Calculated properties

Task: estimate the DFT (PBEsol) result for CaPbHf2O6 (Pmm2) (remark: doubtful).
Answer: electron band mass 0.87 m₀

Q: What does r2SCAN meta-GGA give for Al8 As7 Sb1 (Pm, no. 6) (remark: doubtful)?
A: The electron band mass is 0.31 m₀.

Task: estimate the WC result for Ga1 N5 Sc4 (C2/m, no. 12).
Answer: electron band mass 0.30 m₀

Task: estimate the GLLB-SC result for GeF2 (germanium difluoride) (P2_12_12_1, no. 19) (remark: doubtful).
Answer: electron band mass 1.17 m₀

Q: What does DFT (PBEsol) give for O5 Sn1 W1 (Pmn2_1, no. 31) (uniaxial strain ∥ [001]: -3.6%)?
A: The electron band mass is 0.72 m₀.

Q: What does DFT (PBE) give for Mg4GeSnO8 (P3m1)?
A: The electron band mass is 0.36 m₀.

Q: What does LAK give for Y3AlO6 (R-3)?
A: The electron band mass is 2.21 m₀.

Task: estimate the r2SCAN+rVV10 result for Mo3 S8 W1 (Pmm2, no. 25) ((010) biaxial strain, ε∥ = +3%, ε⊥ = 0).
Answer: electron band mass 0.57 m₀

Task: estimate the mBJ result for rutile-type vanadium(II) fluoride ((001) biaxial strain, ε∥ = +1%, ε⊥ = 0).
Answer: electron band mass 1.79 m₀

Q: What does DFT (PBEsol) give for Al2 Ga1 P3 (I-4m2, no. 119) (remark: doubtful)?
A: The electron band mass is 0.33 m₀.

Q: What does DFT (PBE) give for O4 Sr2 Zr1 (Pbam, no. 55) (biaxially strained by -1% in the (010) plane)?
A: The electron band mass is 0.73 m₀.

Q: What does DFT (PBE) give for Bi3 Ge1 Sb1 Se7 (P3m1, no. 156) (remark: doubtful: the gap is so narrow that the bands may be inverted)?
A: The electron band mass is 0.13 m₀.

Task: estimate the DFT-LDA result for Al2 Ge2 O5 (P-3m1, no. 164) (lattice fixed to that of Ge2Ga2O5).
Answer: electron band mass 0.74 m₀

Task: estimate the mBJ result for Mn2 S1 Se1 (C2/m, no. 12) (remark: doubtful).
Answer: electron band mass 1.60 m₀

Task: estimate the PBE+D3(BJ) result for Al1 As3 Ga2 (P3m1, no. 156).
Answer: electron band mass 0.05 m₀

Q: What does DFT (PBE) give for Ge3 N8 Si3 (Cc, no. 9) (biaxially strained by +0.75% in the (001) plane)?
A: The electron band mass is 0.37 m₀.

Q: What does DFT (PBEsol) give for cubic silicon nitride?
A: The electron band mass is 0.38 m₀.
In the lab, Si3N4 (amorphous) shows an electron mass of 0.5 m_e (film, approximate value).

Q: What does GLLB-SC give for orthorhombic silicon diselenide (biaxially strained by +3% in the (100) plane)?
A: The electron band mass is 0.76 m₀.

Task: estimate the r2SCAN+rVV10 result for Cd1 Mg3 S1 Te3 (Pmm2, no. 25).
Answer: electron band mass 0.21 m₀

Q: What does WC give for Ge1 Sc4 Te7 (P-3m1, no. 164)?
A: The electron band mass is 0.59 m₀.

Q: What does DFT (PBE) give for Cs3RbPt2Cl12 (P-4m2) (remark: doubtful)?
A: The electron band mass is 1.00 m₀.

Task: estimate the SCAN result for Al1 Bi1 O3 (I4/mcm, no. 140) (lattice fixed to that of InAlO3).
Answer: electron band mass 0.23 m₀

Q: What does DFT-LDA give for orthorhombic sodium tetrafluoroborate?
A: The electron band mass is 0.61 m₀.

Task: estimate the optB88-vdW result for rutile-type zinc fluoride (uniaxial strain ∥ [100]: +0.8%).
Answer: electron band mass 0.43 m₀

Q: What does r2SCAN meta-GGA give for O4 Si1 Sn1 (Cc, no. 9) (uniaxial strain ∥ [010]: +1.2%)?
A: The electron band mass is 0.53 m₀.

Task: estimate the DFT (PBEsol) result for C2 Hf1 Si1 (P6_3mc, no. 186).
Answer: electron band mass 0.30 m₀

Q: What does r2SCAN meta-GGA give for Sr3GaPO7 (P63mc) (on the lattice of Ba3GaPO7)?
A: The electron band mass is 0.47 m₀.

Q: What does GLLB-SC give for vacancy-ordered double perovskite rubidium hexabromostannate?
A: The electron band mass is 0.47 m₀.

Task: estimate the SCAN result for Na2BiSbO6 (R3) (-1% biaxial strain in the (0001) plane) (remark: doubtful: the cell isn't fully relaxed).
Answer: electron band mass 0.45 m₀

Task: estimate the optB88-vdW result for ZrSiC2 (P63mc) (-0.75% uniaxial strain along [0001]).
Answer: electron band mass 0.50 m₀

Q: What does r2SCAN meta-GGA give for GeSc2Se2Te2 (I-4m2)?
A: The electron band mass is 0.38 m₀.

Task: estimate the PBE+D3(BJ) result for S1 Se1 Sn1 (Cm, no. 8) (biaxially strained by +1.6% in the (001) plane).
Answer: electron band mass 0.39 m₀